Formula & Symmetry & Case & Theory & Remark & Result \\
\hline
CaCu₂S₄Si & No. 121 & under uniaxial strain of +1.6% in the [100] direction, other dimensions fixed & GW (G0W0@r2SCAN) & - & computed energy gap 2.63 eV \\
AlO₄RbSi & No. 82 & - & PET-MAD-S 1.6 (machine-learned potential) & doubtful: the cell is unstable against strain in DFT & C11 141.7 GPa; C12 12.69 GPa; C13 47.16 GPa; C33 104.8 GPa; C44 -16.05 GPa \\
SSe₃SnW & No. 156 & at the lattice parameters of TiWSSe₃ & rVV10 & - & min. optical phonon freq. at Γ (imag. as negative) 25.45 cm-1 \\
CaOSZn & No. 186 & +0.75% [112̄0] uniaxial strain & r²SCAN & - & strain energy 0.317 meV per atom; applied uniaxial stress (σ > 0 for tension) 0.780 GPa \\
NbRuRhCu & Pmmm & - & HSE06 & - & transverse acoustic velocity vT in polycrystalline form 2.998 km/s; Debye temperature from elastic constants 416.1 K \\
CoMo₃ & No. 223 & at the lattice parameters of Mo₃Al & HSE06 & - & computed energy gap 0.00 eV \\
LaPdPt₄ & No. 216 & - & LDA (VWN) & - & electronic DOS in a window of about ±0.2 eV centered on the Fermi energy 0.596 states/eV per atom \\
MgNb₂O₆ & No. 12 & - & PBEsol+U & doubtful & effective mass of electrons 1.58 mₑ \\
CuPSr & No. 216 & - & PBEsol+D3(BJ) & - & effective mass of electrons 0.10 mₑ \\
At₂Mg & No. 137 & - & rVV10 & - & formation energy -0.96 eV/atom \\
MoNbTaW & No. 139 & (001) biaxial strain, ε = -1.5% & r2SCAN+SOC & - & volume per atom 16.4 Å³/atom \\
Br₂NbTe₂ & No. 2 & (001) biaxial strain, ε = +1.5% & M06-HF & - & computed minimum direct energy gap 6.019 eV \\
Cr₅Mo & No. 12 & - & HSEsol & - & computed energy gap 0.00 eV \\
Hf2Sn & Cmmm & - & r2SCAN+rVV10 & - & volume per atom 21.3 Å³/atom \\
In4Sb3Bi & Amm2 & - & r2SCAN+D3(BJ)+SOC & - & volume per atom 35.5 Å³/atom \\
MnMo₂Ti & No. 216 & - & MS2 & - & volume per atom 14.3 Å³/atom \\
WIr5Al4 & P4/mmm & - & r²SCAN & - & formation energy -0.87 eV/atom \\
CsH₆IrKRb & No. 216 & - & PET-OMAD-S+D3(BJ) (machine-learned potential) & - & polycrystalline shear modulus in the Voigt-Reuss-Hill approximation 14.32 GPa; Young's modulus (Voigt–Reuss–Hill average) 36.98 GPa; max. Γ phonon freq. (computed cell) 2131 cm-1; Poisson's ratio (Hill) 0.291; polycrystalline longitudinal elastic wave velocity vl 3.130 km/s; transverse acoustic velocity vT in polycrystalline form 1.700 km/s \\
SSc₂Te & No. 160 & (112̄0) biaxial strain, ε = +2% & vdW-DF & - & volume per atom 23.0 Å³/atom \\
Al₂GaN₄Y & No. 25 & - & GGA-PBEsol & - & compression modulus 164 GPa \\
Al₂Ga₃Y & No. 164 & - & MACE-MPA-0 (machine-learned potential) & - & C44 26.51 GPa; Poisson's ratio (Hill) 0.359; polycrystalline longitudinal elastic wave velocity vl 4.517 km/s; transverse acoustic velocity vT in polycrystalline form 2.121 km/s; Debye temperature from elastic constants 265.8 K \\
In5AlP4As2 & P3m1 & - & evGW0@r2SCAN & - & computed minimum direct energy gap 1.260 eV \\
AsGa₄P₂Sb & No. 82 & - & HSE06 & - & computed energy gap 1.50 eV \\
F₃Sb & No. 40 & P = 2 GPa & rVV10 & doubtful: it relaxed to a cell whose proportions differ from the given one's by over 8% & computed minimum direct energy gap 4.715 eV \\
Cs₃Cu₂P₂Rb & No. 6 & - & HSE06 & - & computed energy gap 1.51 eV \\
AsBaGeRu₂ & No. 107 & - & r²SCAN & - & ρλ along the c-axis 14.27 10⁻¹⁶ Ω m² \\
Ag₃NaSe₄Zr & No. 215 & - & HSE06 & - & computed minimum direct energy gap 2.678 eV; harmonic mean of the directional hole effective masses 0.656 mₑ; polycrystalline shear modulus in the Voigt-Reuss-Hill approximation 11.06 GPa; Young's modulus (Voigt–Reuss–Hill average) 29.42 GPa; C11 51.03 GPa; C12 17.78 GPa \\
ZnAl2Se4 & P-42m & +1.5% uniaxial strain along [110] & LDA & - & strain energy 1.424 meV per atom; applied uniaxial stress (σ > 0 for tension) 1.335 GPa \\
AgP₂Sr₂Zn & No. 187 & - & PET-OMat-S (machine-learned potential) & - & min. optical phonon freq. at Γ (imag. as negative) 62.96 cm-1 \\
As₄Ga₃In₂Sb & No. 119 & - & B3PW91 & - & computed minimum direct energy gap 0.634 eV \\
B₂Ru₂Tb & No. 139 & under uniaxial strain of -1.5% in the [110] direction, other dimensions fixed & GGA-PBEsol & - & net spin moment 1.24 Bohr magnetons per atom \\
Co₂HfSi₂ & No. 69 & - & GGA-PBEsol & doubtful: it relaxed to a cell whose proportions differ from the given one's by over 8% & electronic DOS in a window of about ±0.4 eV centered on the Fermi energy 0.550 states/eV per atom \\